Computed values

When the (210) face of cubic BiBaTlTeO$_6$ in No. 216 is calculated with r2SCAN+rVV10, the surface energy per unit area is 0.92 J/m².
We ran r2SCAN on the (121) face of orthorhombic Be$_2$Ni$_4$Ta$_3$Si$_2$ in No. 71 (ISPIN = 1) and found that its surface energy per unit area is 2.26 J/m².
We ran r2SCAN on the (110) face of G-phase Pd$_{16}$Hf$_6$Si$_7$ and found that its surface energy per unit area is 1.77 J/m².
When the (01$\bar{2}$) face of triclinic Ca$_{15}$ScBO$_{48}$Se$_{15}$ in No. 1 is calculated with r2SCAN, the surface energy per unit area is 0.43 J/m².
We ran r2SCAN+U on the (011) face of monoclinic TiVO$_5$H in No. 14 and found that its surface energy per unit area is 0.58 J/m².
When the (001) face of tetragonal Al$_3$Ir$_5$Sc$_8$Ba$_2$ in No. 139 is calculated with PBEsol, the surface energy per unit area is 0.22 J/m².
We ran r2SCAN on the (221) face of monoclinic Nb$_{11}$TaSi$_{11}$B in No. 8 and found that its surface energy per unit area is 1.52 J/m².
We ran r2SCAN on the (102) face of tetragonal AlZn$_2$AgTe$_4$ in No. 121 and found that its surface energy per unit area is 0.33 J/m².
When the (100) face of tetragonal Be$_7$MgSi$_8$P$_{16}$ in No. 81 is calculated with r2SCAN, the surface energy per unit area is 1.11 J/m².
We ran r2SCAN on the (10$\bar{1}$2) face of hexagonal-diamond Ge and found that its surface energy per unit area is 1.16 J/m². As measured, Ge (Fd-3m) has a surface energy of 1.06 J/m² ({111} implied).
When the (122) surface of MgAlSbTe in Pmn21 is calculated with r2SCAN+rVV10, the surface energy per unit area is 0.59 J/m².
We ran r2SCAN on the (11-21) surface of WMoO6 in P3 (remark: may be polar) and found that its surface energy per unit area is 0.81 J/m².
When the (001) surface of LuTe3 in P21 is calculated with r2SCAN+rVV10, the surface energy per unit area is 0.15 J/m².
We ran r2SCAN on the (100) face of tetragonal Nb$_{24}$O$_{25}$ in No. 123 and found that its surface energy per unit area is 2.01 J/m².
When the (110) face of monoclinic HfLuSr$_3$O$_5$N in No. 9 is calculated with r2SCAN (remark: may be polar), the surface energy per unit area is 1.21 J/m².
When the (10-14) surface of GdSi62P in R3m is calculated with r2SCAN (remark: may be polar), the surface energy per unit area is 1.39 J/m².
We ran r2SCAN on the (10$\bar{1}$0) face of hexagonal Mo$_4$Hf$_9$Ge in No. 194 and found that its surface energy per unit area is 2.12 J/m².
We ran r2SCAN+rVV10 on the (10$\bar{1}$7) face of rhombohedral SF$_8$ in No. 148 and found that its surface energy per unit area is 0.05 J/m².
We ran PBEsol on the (310) face of cubic ReTi in No. 221 and found that its surface energy per unit area is 3.20 J/m².
When the (110) face of tetragonal Ni$_4$HfAs$_2$ in No. 136 (ISPIN = 1) is calculated with r2SCAN, the surface energy per unit area is 1.58 J/m².
When the (110) face of tetragonal AlRe$_2$ in No. 139 is calculated with r2SCAN, the surface energy per unit area is 2.83 J/m².
We ran PBEsol on the (109) face of tetragonal Al$_2$Ag$_6$Re in No. 139 and found that its surface energy per unit area is 1.22 J/m².
When the (100) surface of CaPbCu6Al8O24 in Pm-3 is calculated with r2SCAN (remark: may be polar), the surface energy per unit area is 1.20 J/m².
We ran r2SCAN+rVV10 on the (111) face of monoclinic Sr$_4$GeTe$_2$ in No. 9 (remark: perhaps lowered by a distortion) and found that its surface energy per unit area is 0.65 J/m².